* dangling bond on a Si atom back-bonded to three O atoms near the interface between nitrided SiO2 and Si(110), distance from interface 1 into the amorphous SiO2: 6.1 Å: HSE06 (remark: one site in one model; this method missed its lab check) transition level above valence band of Si (+1/0) 0.36 eV, transition level below conduction band of Si (+1/0) 0.76 eV, transition level above valence band of amorphous SiO2 (+1/0) 3.93 eV, transition level below conduction band of amorphous SiO2 (+1/0) 3.54 eV